Relaxed structures from a DFT study of Zn at the coincidence interface of Mo(110) with β-Si3N4(0001)

They can include metastable forms and reference structures, such as a clean host or a free molecule. Learned potentials proposed many of the starting structures, and made any amorphous part.

A periodic cell (Mo89N64Si48Zn), relaxed in r2SCAN with the first 43 atoms held:
202
Lattice="0 7.7175 0 -13.6428 0 0 -1.589 -1.1952 25.0863" pbc="T T T"
Mo -8.42 0.877 0.298
Mo -11.044 1.123 0.42
Mo -5.679 1.087 0.377
Mo -12.134 3.573 0.398
Mo -6.43 3.648 0.365
Mo -1.152 3.65 0.389
Mo -9.145 3.692 0.401
Mo -12.894 6.326 0.419
Mo -1.97 6.362 0.403
Mo -0.095 1.065 0.539
Mo -3.803 3.901 0.468
Mo -4.747 6.328 0.488
Mo -2.956 1.171 0.599
Mo -10.226 6.048 0.669
Mo -7.429 6.262 0.733
N -11.529 1.501 22.033
N -2.222 1.028 22.066
N -6.637 1.457 22.091
Si -14.833 2.458 22.116
N -9.056 4.964 22.099
N -4.761 5.199 22.065
N -13.46 5.405 22.12
Si -10.848 -0.092 22.189
Si -8.401 1.648 22.213
Si -4.013 3.615 22.18
N -2.261 3.849 22.215
Si -1.586 5.47 22.223
Si -7.99 6.339 22.232
N -9.079 0.025 22.329
N -4.514 -0.034 23.431
Si -12.052 2.371 23.426
N -13.751 2.521 23.428
Si -2.784 0.249 23.51
Si -5.623 1.343 23.496
Si -12.49 5.491 23.542
Si -5.175 6.053 23.508
N -11.491 -0.788 23.635
N -8.998 2.539 23.582
N -4.45 2.666 23.573
N -11.335 4.028 23.596
Si -9.538 4.213 23.588
N -6.906 6.341 23.62
N -2.11 6.243 23.74
Mo -10.147 2.355 2.58
Mo -7.405 2.401 2.606
Mo -13.805 4.974 2.602
Mo -11.975 7.516 2.644
Mo -6.495 -0.107 2.724
Mo -12.897 2.392 2.701
Mo -4.699 2.439 2.679
Mo -1.969 2.445 2.659
Mo -11.072 4.908 2.687
Mo -8.306 4.924 2.748
Mo -5.59 4.966 2.726
Mo -2.879 5.012 2.678
Mo -9.244 7.547 2.684
Mo -1.066 7.537 2.674
Mo -3.807 7.558 2.68
Mo -13.789 1.118 4.889
Mo -11.056 1.099 4.901
Mo -8.34 1.112 4.893
Mo -5.597 1.124 4.897
Mo -2.87 1.121 4.907
Mo -11.975 3.665 4.895
Mo -9.238 3.663 4.899
Mo -6.503 3.676 4.918
Mo -3.77 3.698 4.915
Mo -1.059 3.701 4.907
Mo -10.155 6.249 4.904
Mo -12.879 6.252 4.889
Mo -7.424 6.257 4.923
Mo -4.698 6.257 4.923
Mo -1.959 6.269 4.902
Mo -11.967 -0.176 7.121
Mo -9.226 -0.171 7.125
Mo -6.505 -0.165 7.14
Mo -3.771 -0.163 7.143
Mo -1.065 -0.16 7.141
Mo -12.878 2.404 7.123
Mo -10.14 2.394 7.117
Mo -7.4 2.407 7.132
Mo -4.672 2.411 7.128
Mo -1.956 2.408 7.131
Mo -13.785 4.973 7.142
Mo -11.061 4.965 7.125
Mo -8.319 4.964 7.141
Mo -2.87 4.99 7.148
Mo -5.586 4.989 7.153
Mo -11.059 1.133 9.331
Mo -8.308 1.123 9.346
Mo -13.801 1.162 9.345
Mo -9.226 3.685 9.336
Mo -12.863 6.263 9.334
Mo -5.595 1.069 9.371
Mo -2.905 1.126 9.404
Mo -11.937 3.661 9.386
Mo -6.464 3.669 9.363
Mo -3.727 3.729 9.366
Mo -1.058 3.718 9.376
Mo -10.142 6.223 9.361
Mo -7.393 6.251 9.367
Mo -4.703 6.25 9.403
Mo -1.963 6.286 9.394
Mo -9.164 -0.17 11.409
Mo -1.046 -0.171 11.544
Mo -12.007 -0.133 11.465
Mo -7.432 2.416 11.514
Zn -4.753 2.44 11.45
Mo -13.585 4.97 11.502
Mo -10.162 2.343 11.598
Mo -12.91 2.359 11.584
Mo -8.286 4.833 11.566
Mo -10.956 5.023 11.598
Mo -2.86 5.027 11.637
Mo -5.617 5.071 11.613
Mo -6.434 -0.076 11.656
Mo -3.74 -0.14 11.674
Mo -1.995 2.274 11.669
N -2.404 0.686 13.1
N -11.57 1.406 13.328
N -2.416 3.624 13.295
N -6.821 1.323 13.456
Si -4.148 3.541 13.497
N -9.162 4.97 13.52
N -4.693 5.178 13.522
Si -1.3 6.16 13.478
Si -10.916 -0.323 13.569
Si -8.557 1.586 13.591
Si -14.351 3.354 13.576
Si -8.047 6.323 13.582
N -9.192 -0.05 13.67
N -13.687 4.993 13.797
N -4.629 0.007 14.73
Si -2.874 0.257 14.786
Si -5.735 1.383 14.837
Si -12.069 2.215 14.836
N -11.383 3.839 14.842
N -4.64 2.753 14.947
Si -9.634 4.064 14.905
Si -5.277 6.091 14.868
N -13.813 2.459 14.957
N -8.935 2.47 15.024
Si -12.456 5.2 15.015
N -7.034 6.261 14.989
N -2.049 6.447 14.988
N -11.473 6.645 15.024
N -2.352 1.085 16.27
N -11.616 1.393 16.325
N -6.649 1.422 16.35
Si -1.247 2.452 16.318
Si -4.064 3.66 16.341
N -2.297 3.878 16.259
N -4.795 5.267 16.341
Si -10.88 -0.202 16.421
N -9.12 -0.014 16.406
Si -8.405 1.601 16.425
N -9.134 4.894 16.377
N -13.452 5.29 16.447
Si -1.571 5.487 16.369
Si -8.061 6.289 16.413
N -4.581 0.008 17.737
Si -2.824 0.21 17.738
Si -5.629 1.426 17.772
Si -12.129 2.264 17.754
N -13.901 2.405 17.767
N -4.562 2.835 17.794
N -11.406 3.874 17.794
Si -9.64 4.061 17.821
Si -5.296 6.111 17.785
N -7.062 6.277 17.842
N -2.064 6.332 17.812
N -8.88 2.469 17.854
Si -12.45 5.295 17.86
N -11.384 6.702 17.87
N -2.297 1.029 19.196
N -11.615 1.438 19.205
N -6.607 1.461 19.229
Si -1.238 2.443 19.214
Si -4.041 3.667 19.245
N -2.281 3.865 19.229
N -4.804 5.258 19.223
Si -10.852 -0.153 19.29
N -9.091 0.022 19.321
Si -8.371 1.631 19.295
N -9.112 4.908 19.254
N -13.444 5.343 19.288
Si -1.574 5.48 19.274
Si -8.046 6.315 19.297
Si -2.804 0.19 20.647
Si -12.107 2.319 20.622
N -13.873 2.447 20.636
N -11.364 -0.964 20.746
N -4.565 0.001 20.675
Si -5.61 1.426 20.663
N -8.867 2.483 20.73
N -4.525 2.812 20.688
N -11.388 3.93 20.713
Si -9.61 4.087 20.707
Si -12.433 5.352 20.708
Si -5.283 6.102 20.669
N -7.041 6.309 20.729
N -2.079 6.304 20.73

A periodic cell (Mo89N64Si48Zn), relaxed in r2SCAN with the first 43 atoms held:
202
Lattice="0 7.7175 0 -13.6428 0 0 -1.589 -1.1952 25.0863" pbc="T T T"
Mo -8.42 0.877 0.298
Mo -11.044 1.123 0.42
Mo -5.679 1.087 0.377
Mo -12.134 3.573 0.398
Mo -6.43 3.648 0.365
Mo -1.152 3.65 0.389
Mo -9.145 3.692 0.401
Mo -12.894 6.326 0.419
Mo -1.97 6.362 0.403
Mo -0.095 1.065 0.539
Mo -3.803 3.901 0.468
Mo -4.747 6.328 0.488
Mo -2.956 1.171 0.599
Mo -10.226 6.048 0.669
Mo -7.429 6.262 0.733
N -11.529 1.501 22.033
N -2.222 1.028 22.066
N -6.637 1.457 22.091
Si -14.833 2.458 22.116
N -9.056 4.964 22.099
N -4.761 5.199 22.065
N -13.46 5.405 22.12
Si -10.848 -0.092 22.189
Si -8.401 1.648 22.213
Si -4.013 3.615 22.18
N -2.261 3.849 22.215
Si -1.586 5.47 22.223
Si -7.99 6.339 22.232
N -9.079 0.025 22.329
N -4.514 -0.034 23.431
Si -12.052 2.371 23.426
N -13.751 2.521 23.428
Si -2.784 0.249 23.51
Si -5.623 1.343 23.496
Si -12.49 5.491 23.542
Si -5.175 6.053 23.508
N -11.491 -0.788 23.635
N -8.998 2.539 23.582
N -4.45 2.666 23.573
N -11.335 4.028 23.596
Si -9.538 4.213 23.588
N -6.906 6.341 23.62
N -2.11 6.243 23.74
Mo -10.162 2.354 2.576
Mo -7.417 2.397 2.605
Mo -0.176 4.973 2.601
Mo -11.99 7.512 2.641
Mo -6.505 -0.109 2.717
Mo -12.91 2.389 2.698
Mo -4.711 2.437 2.675
Mo -1.982 2.446 2.655
Mo -11.086 4.906 2.681
Mo -8.317 4.921 2.745
Mo -5.602 4.964 2.725
Mo -2.89 5.01 2.679
Mo -9.254 7.545 2.681
Mo -1.079 7.535 2.672
Mo -3.817 7.555 2.679
Mo -13.824 1.11 4.88
Mo -11.082 1.095 4.896
Mo -8.362 1.109 4.878
Mo -5.618 1.118 4.891
Mo -2.897 1.114 4.909
Mo -12.002 3.658 4.892
Mo -9.264 3.659 4.887
Mo -6.525 3.67 4.91
Mo -3.795 3.689 4.911
Mo -1.08 3.692 4.906
Mo -12.906 6.245 4.883
Mo -10.183 6.246 4.897
Mo -7.447 6.253 4.923
Mo -4.721 6.253 4.917
Mo -1.989 6.259 4.904
Mo -12.017 -0.172 7.104
Mo -9.268 -0.182 7.116
Mo -6.535 -0.182 7.147
Mo -3.803 -0.173 7.14
Mo -1.084 -0.177 7.137
Mo -12.916 2.397 7.118
Mo -10.17 2.381 7.108
Mo -7.447 2.399 7.125
Mo -4.715 2.401 7.128
Mo -2.001 2.406 7.134
Mo -13.829 4.967 7.131
Mo -11.095 4.957 7.106
Mo -8.36 4.951 7.104
Mo -5.615 4.972 7.147
Mo -2.902 4.983 7.155
Mo -11.109 1.111 9.316
Mo -8.35 1.107 9.339
Mo -5.645 1.052 9.318
Mo -11.998 3.628 9.332
Mo -6.566 3.691 9.303
Mo -12.889 6.227 9.333
Mo -10.16 6.251 9.269
Mo -2.922 1.082 9.37
Mo -13.865 1.151 9.352
Mo -9.299 3.68 9.366
Mo -3.814 3.696 9.391
Mo -1.112 3.693 9.379
Mo -7.456 6.228 9.354
Mo -4.754 6.235 9.441
Mo -2.029 6.273 9.411
Mo -9.253 -0.188 11.425
Mo -12.035 -0.139 11.448
Mo -4.775 2.431 11.371
Mo -1.047 -0.164 11.535
Mo -7.429 2.404 11.504
Mo -13.706 4.983 11.456
Zn -11.06 5.003 11.477
Mo -6.513 -0.09 11.629
Mo -10.185 2.272 11.591
Mo -12.902 2.396 11.552
Mo -8.331 4.813 11.617
Mo -5.707 5.042 11.646
Mo -2.117 2.263 11.731
Mo -2.863 5.008 11.663
Mo -3.806 -0.078 11.773
N -2.339 0.674 13.137
N -11.545 1.429 13.355
N -2.358 3.649 13.362
N -6.794 1.326 13.455
Si -4.105 3.52 13.497
N -4.662 5.189 13.492
Si -1.331 6.111 13.468
Si -10.909 -0.264 13.565
Si -8.534 1.578 13.597
Si -14.295 3.362 13.578
N -8.925 4.915 13.579
Si -7.954 6.35 13.602
N -9.163 -0.067 13.672
N -13.65 5.007 13.775
N -4.575 0.025 14.705
Si -2.819 0.261 14.805
Si -5.694 1.4 14.835
N -11.325 3.863 14.837
Si -12.021 2.242 14.856
Si -9.57 4.068 14.919
Si -5.22 6.106 14.867
N -13.764 2.48 14.97
N -8.917 2.454 15.032
N -4.611 2.775 14.975
Si -12.418 5.214 14.993
N -6.963 6.309 15.022
N -2.02 6.441 14.998
N -11.435 6.657 15.006
N -2.308 1.09 16.281
N -11.579 1.399 16.335
N -6.616 1.429 16.349
Si -1.208 2.463 16.325
N -2.26 3.882 16.281
N -4.747 5.284 16.345
Si -10.845 -0.2 16.416
N -9.085 -0.017 16.41
Si -8.373 1.598 16.429
Si -4.029 3.671 16.356
N -9.086 4.895 16.391
N -13.413 5.296 16.434
Si -1.533 5.489 16.374
Si -8.016 6.295 16.423
N -4.552 0.018 17.735
Si -2.793 0.215 17.742
Si -5.603 1.436 17.774
Si -12.1 2.266 17.762
N -13.871 2.411 17.778
N -4.539 2.845 17.804
N -11.377 3.877 17.797
Si -9.611 4.062 17.825
Si -5.265 6.121 17.788
N -2.033 6.338 17.814
N -8.856 2.468 17.856
Si -12.423 5.297 17.854
N -7.03 6.282 17.857
N -11.358 6.704 17.865
N -2.278 1.033 19.201
N -11.597 1.438 19.212
N -6.59 1.463 19.228
Si -1.22 2.447 19.216
N -2.263 3.869 19.237
N -4.782 5.266 19.228
Si -10.834 -0.153 19.291
N -9.074 0.021 19.325
Si -8.354 1.631 19.296
Si -4.023 3.673 19.253
N -9.093 4.908 19.26
N -13.425 5.344 19.281
Si -1.554 5.483 19.274
Si -8.028 6.316 19.301
Si -2.795 0.192 20.646
Si -12.099 2.32 20.624
N -13.864 2.449 20.642
N -11.356 -0.964 20.746
N -4.556 0.004 20.676
Si -5.602 1.428 20.665
N -8.859 2.482 20.73
N -4.517 2.814 20.691
N -11.38 3.931 20.715
Si -9.602 4.087 20.706
Si -12.425 5.351 20.708
Si -5.274 6.106 20.671
N -7.032 6.311 20.736
N -2.069 6.306 20.729

A periodic cell (Mo89N64Si48Zn), relaxed in r2SCAN with the first 43 atoms held:
202
Lattice="0 7.7175 0 -13.6428 0 0 -1.589 -1.1952 25.0863" pbc="T T T"
Mo -8.42 0.877 0.298
Mo -11.044 1.123 0.42
Mo -5.679 1.087 0.377
Mo -12.134 3.573 0.398
Mo -6.43 3.648 0.365
Mo -1.152 3.65 0.389
Mo -9.145 3.692 0.401
Mo -12.894 6.326 0.419
Mo -1.97 6.362 0.403
Mo -0.095 1.065 0.539
Mo -3.803 3.901 0.468
Mo -4.747 6.328 0.488
Mo -2.956 1.171 0.599
Mo -10.226 6.048 0.669
Mo -7.429 6.262 0.733
N -11.529 1.501 22.033
N -2.222 1.028 22.066
N -6.637 1.457 22.091
Si -14.833 2.458 22.116
N -9.056 4.964 22.099
N -4.761 5.199 22.065
N -13.46 5.405 22.12
Si -10.848 -0.092 22.189
Si -8.401 1.648 22.213
Si -4.013 3.615 22.18
N -2.261 3.849 22.215
Si -1.586 5.47 22.223
Si -7.99 6.339 22.232
N -9.079 0.025 22.329
N -4.514 -0.034 23.431
Si -12.052 2.371 23.426
N -13.751 2.521 23.428
Si -2.784 0.249 23.51
Si -5.623 1.343 23.496
Si -12.49 5.491 23.542
Si -5.175 6.053 23.508
N -11.491 -0.788 23.635
N -8.998 2.539 23.582
N -4.45 2.666 23.573
N -11.335 4.028 23.596
Si -9.538 4.213 23.588
N -6.906 6.341 23.62
N -2.11 6.243 23.74
Mo -10.155 2.349 2.578
Mo -7.409 2.391 2.603
Mo -0.17 4.966 2.605
Mo -11.983 7.508 2.646
Mo -6.501 -0.115 2.724
Mo -12.903 2.383 2.698
Mo -4.704 2.431 2.677
Mo -1.973 2.436 2.663
Mo -11.08 4.903 2.683
Mo -8.313 4.916 2.746
Mo -5.594 4.959 2.726
Mo -2.885 5.003 2.678
Mo -9.249 7.539 2.687
Mo -3.809 7.547 2.683
Mo -1.072 7.529 2.673
Mo -13.804 1.099 4.892
Mo -11.071 1.086 4.901
Mo -8.355 1.098 4.89
Mo -5.605 1.109 4.895
Mo -2.88 1.103 4.915
Mo -11.992 3.647 4.899
Mo -9.248 3.65 4.886
Mo -6.516 3.664 4.915
Mo -3.78 3.678 4.917
Mo -1.071 3.679 4.904
Mo -12.892 6.235 4.889
Mo -10.168 6.233 4.899
Mo -7.431 6.245 4.923
Mo -4.707 6.242 4.92
Mo -1.971 6.246 4.914
Mo -11.987 -0.205 7.115
Mo -9.248 -0.196 7.12
Mo -6.52 -0.188 7.147
Mo -3.781 -0.188 7.146
Mo -1.066 -0.184 7.137
Mo -12.894 2.38 7.131
Mo -10.166 2.369 7.109
Mo -7.421 2.385 7.12
Mo -4.69 2.391 7.129
Mo -13.807 4.943 7.141
Mo -11.074 4.932 7.114
Mo -8.359 4.951 7.131
Mo -1.965 2.383 7.153
Mo -5.594 4.962 7.151
Mo -2.878 4.969 7.161
Mo -5.623 1.031 9.325
Mo -11.052 1.114 9.338
Mo -8.338 1.105 9.333
Mo -9.244 3.658 9.329
Mo -6.53 3.68 9.303
Mo -12.899 6.202 9.285
Mo -13.778 1.109 9.403
Mo -2.895 1.071 9.372
Mo -11.959 3.632 9.372
Mo -3.78 3.675 9.396
Mo -1.071 3.675 9.405
Mo -10.187 6.206 9.363
Mo -7.429 6.219 9.363
Mo -4.731 6.23 9.432
Mo -2.001 6.244 9.425
Zn -12.055 -0.305 11.396
Mo -9.212 -0.187 11.4
Mo -4.75 2.397 11.377
Mo -1.091 -0.181 11.512
Mo -7.407 2.402 11.49
Mo -13.553 4.959 11.5
Mo -6.508 -0.102 11.634
Mo -12.915 2.347 11.62
Mo -10.242 2.34 11.583
Mo -8.323 4.814 11.566
Mo -10.928 4.949 11.603
Mo -5.666 5.024 11.643
Mo -2.055 2.269 11.732
Mo -2.884 4.988 11.661
Mo -3.801 -0.092 11.776
N -2.356 0.668 13.136
N -6.798 1.323 13.45
N -11.514 1.559 13.412
N -2.356 3.639 13.362
Si -1.36 6.113 13.45
Si -10.965 -0.122 13.495
Si -4.104 3.515 13.499
N -9.144 4.993 13.511
N -4.664 5.184 13.496
N -9.205 -0.009 13.647
Si -8.532 1.617 13.579
Si -14.296 3.364 13.601
Si -8.049 6.363 13.571
N -13.664 5.022 13.775
N -4.601 0.018 14.704
Si -2.84 0.259 14.806
Si -5.706 1.403 14.831
Si -12.024 2.314 14.895
N -11.361 3.936 14.874
Si -9.612 4.108 14.908
Si -5.262 6.1 14.851
N -11.503 6.755 14.938
N -13.772 2.505 15.001
N -8.914 2.509 15.011
N -4.618 2.772 14.974
Si -12.447 5.287 14.994
N -7.023 6.282 14.977
N -2.038 6.442 14.99
N -2.324 1.094 16.281
N -6.632 1.436 16.342
Si -1.228 2.473 16.337
N -2.281 3.893 16.287
N -4.785 5.286 16.335
Si -10.871 -0.159 16.382
N -9.107 0.014 16.383
N -11.577 1.449 16.351
Si -8.39 1.629 16.412
Si -4.049 3.68 16.354
N -9.117 4.927 16.381
N -13.434 5.338 16.435
Si -1.555 5.502 16.374
Si -8.044 6.319 16.406
N -4.568 0.025 17.732
Si -2.81 0.223 17.744
Si -5.618 1.442 17.769
Si -12.114 2.291 17.777
N -13.887 2.425 17.787
N -8.863 2.492 17.847
N -4.553 2.851 17.802
N -11.394 3.901 17.807
Si -9.628 4.084 17.819
Si -12.437 5.323 17.85
Si -5.286 6.129 17.78
N -7.05 6.3 17.84
N -2.056 6.344 17.817
N -11.373 6.731 17.837
N -2.29 1.039 19.203
N -11.604 1.451 19.215
N -6.6 1.471 19.226
Si -1.232 2.454 19.223
N -2.275 3.876 19.241
N -4.799 5.271 19.221
Si -10.843 -0.141 19.276
N -9.084 0.035 19.311
Si -8.364 1.645 19.288
Si -4.035 3.679 19.251
N -9.104 4.922 19.257
N -13.434 5.361 19.28
Si -1.566 5.49 19.275
Si -8.038 6.329 19.294
Si -2.801 0.194 20.648
Si -12.103 2.326 20.629
N -13.868 2.454 20.644
N -11.359 -0.957 20.736
N -4.563 0.007 20.675
Si -5.608 1.431 20.661
N -8.862 2.488 20.729
N -4.523 2.817 20.689
N -11.384 3.937 20.718
Si -9.607 4.092 20.704
Si -12.429 5.359 20.704
Si -5.281 6.108 20.669
N -7.039 6.316 20.73
N -2.076 6.309 20.732

A periodic cell (Mo89N64Si48Zn), relaxed in r2SCAN with the first 43 atoms held:
202
Lattice="0 7.7175 0 -13.6428 0 0 -1.589 -1.1952 25.0863" pbc="T T T"
Mo -8.42 0.877 0.298
Mo -11.044 1.123 0.42
Mo -5.679 1.087 0.377
Mo -12.134 3.573 0.398
Mo -6.43 3.648 0.365
Mo -1.152 3.65 0.389
Mo -9.145 3.692 0.401
Mo -12.894 6.326 0.419
Mo -1.97 6.362 0.403
Mo -0.095 1.065 0.539
Mo -3.803 3.901 0.468
Mo -4.747 6.328 0.488
Mo -2.956 1.171 0.599
Mo -10.226 6.048 0.669
Mo -7.429 6.262 0.733
N -11.529 1.501 22.033
N -2.222 1.028 22.066
N -6.637 1.457 22.091
Si -14.833 2.458 22.116
N -9.056 4.964 22.099
N -4.761 5.199 22.065
N -13.46 5.405 22.12
Si -10.848 -0.092 22.189
Si -8.401 1.648 22.213
Si -4.013 3.615 22.18
N -2.261 3.849 22.215
Si -1.586 5.47 22.223
Si -7.99 6.339 22.232
N -9.079 0.025 22.329
N -4.514 -0.034 23.431
Si -12.052 2.371 23.426
N -13.751 2.521 23.428
Si -2.784 0.249 23.51
Si -5.623 1.343 23.496
Si -12.49 5.491 23.542
Si -5.175 6.053 23.508
N -11.491 -0.788 23.635
N -8.998 2.539 23.582
N -4.45 2.666 23.573
N -11.335 4.028 23.596
Si -9.538 4.213 23.588
N -6.906 6.341 23.62
N -2.11 6.243 23.74
Mo -10.152 2.359 2.58
Mo -7.405 2.404 2.603
Mo -0.165 4.978 2.606
Mo -11.98 7.519 2.646
Mo -6.498 -0.106 2.721
Mo -12.899 2.394 2.698
Mo -4.7 2.441 2.675
Mo -1.967 2.447 2.66
Mo -11.076 4.912 2.687
Mo -8.31 4.928 2.747
Mo -5.589 4.97 2.723
Mo -2.88 5.013 2.677
Mo -1.069 7.54 2.671
Mo -9.247 7.552 2.682
Mo -3.804 7.557 2.682
Mo -13.793 1.12 4.895
Mo -11.064 1.108 4.902
Mo -8.347 1.115 4.885
Mo -5.594 1.128 4.888
Mo -2.87 1.123 4.909
Mo -11.987 3.672 4.897
Mo -9.246 3.671 4.891
Mo -6.506 3.683 4.91
Mo -3.768 3.699 4.911
Mo -1.059 3.705 4.906
Mo -12.887 6.255 4.891
Mo -10.166 6.256 4.905
Mo -7.422 6.266 4.914
Mo -4.697 6.262 4.917
Mo -1.961 6.269 4.913
Mo -11.976 -0.16 7.126
Mo -9.234 -0.168 7.114
Mo -6.512 -0.16 7.145
Mo -3.765 -0.16 7.143
Mo -1.054 -0.153 7.141
Mo -12.881 2.419 7.133
Mo -10.15 2.405 7.1
Mo -7.401 2.412 7.106
Mo -4.675 2.416 7.12
Mo -1.959 2.42 7.142
Mo -11.072 4.976 7.13
Mo -8.337 4.98 7.118
Mo -5.58 4.99 7.14
Mo -13.781 4.982 7.166
Mo -2.864 5 7.155
Mo -11.062 1.114 9.328
Mo -8.332 1.145 9.323
Mo -5.608 1.066 9.31
Mo -9.213 3.715 9.295
Mo -6.504 3.71 9.284
Mo -12.866 6.275 9.342
Mo -2.874 1.107 9.369
Mo -13.807 1.183 9.38
Mo -11.916 3.665 9.408
Mo -3.766 3.712 9.387
Mo -1.06 3.728 9.393
Mo -7.409 6.248 9.359
Mo -10.155 6.252 9.369
Mo -4.706 6.261 9.428
Mo -1.981 6.286 9.428
Mo -9.16 -0.12 11.382
Mo -4.727 2.419 11.367
Mo -1.03 -0.169 11.55
Mo -12.03 -0.06 11.52
Mo -7.358 2.426 11.489
Zn -10.114 2.495 11.489
Mo -8.295 4.841 11.541
Mo -13.57 5.002 11.514
Mo -6.471 -0.095 11.613
Mo -12.91 2.398 11.588
Mo -10.959 5.148 11.641
Mo -2.043 2.298 11.717
Mo -5.66 5.048 11.653
Mo -2.862 5.002 11.663
Mo -3.786 -0.042 11.761
N -2.338 0.685 13.139
N -11.747 1.206 13.422
N -6.757 1.306 13.438
N -2.356 3.651 13.362
Si -8.484 1.574 13.538
Si -4.1 3.511 13.5
N -9.197 4.993 13.494
N -4.656 5.179 13.498
Si -1.344 6.105 13.474
Si -10.89 -0.359 13.611
N -9.169 -0.035 13.631
Si -14.304 3.356 13.603
Si -8.026 6.315 13.553
N -13.661 5.006 13.794
N -4.59 0.005 14.713
Si -2.833 0.255 14.808
Si -5.689 1.389 14.83
Si -12.095 2.14 14.848
N -11.383 3.778 14.815
Si -9.639 4.048 14.874
Si -5.253 6.089 14.853
N -13.816 2.469 14.993
N -8.919 2.454 14.961
N -4.613 2.764 14.974
Si -12.436 5.162 15.024
N -7.019 6.243 14.969
N -2.028 6.439 15.004
N -11.417 6.576 15.056
N -2.339 1.083 16.291
N -11.615 1.356 16.345
N -6.633 1.417 16.331
Si -1.246 2.457 16.342
N -2.289 3.882 16.291
N -4.783 5.275 16.337
Si -10.862 -0.231 16.436
N -9.104 -0.03 16.387
Si -8.394 1.589 16.388
Si -4.053 3.668 16.356
N -9.121 4.869 16.354
Si -1.554 5.483 16.383
Si -8.048 6.268 16.393
N -13.437 5.274 16.453
N -4.576 0.009 17.736
Si -2.818 0.208 17.749
Si -5.624 1.428 17.766
Si -12.122 2.247 17.76
N -13.893 2.402 17.784
N -8.871 2.453 17.827
N -4.561 2.839 17.803
N -11.395 3.858 17.788
Si -9.629 4.046 17.804
Si -5.291 6.113 17.779
N -7.057 6.266 17.831
N -2.052 6.334 17.822
Si -12.438 5.279 17.867
N -11.367 6.68 17.886
N -2.296 1.03 19.205
N -11.61 1.429 19.213
N -6.604 1.458 19.223
Si -1.235 2.442 19.223
N -2.279 3.864 19.241
N -9.103 4.895 19.242
N -4.8 5.261 19.222
Si -10.845 -0.161 19.297
N -9.087 0.014 19.316
Si -8.368 1.624 19.281
Si -4.039 3.668 19.251
N -13.438 5.335 19.291
Si -1.568 5.477 19.28
Si -8.042 6.306 19.287
Si -12.104 2.317 20.623
N -13.869 2.446 20.642
N -4.566 0.001 20.677
Si -2.804 0.189 20.65
Si -5.611 1.426 20.66
N -8.864 2.477 20.722
N -4.527 2.812 20.691
N -11.383 3.928 20.712
Si -9.605 4.083 20.701
Si -12.429 5.348 20.711
Si -5.283 6.102 20.668
N -7.042 6.306 20.726
N -2.077 6.304 20.733
N -11.359 -0.969 20.753
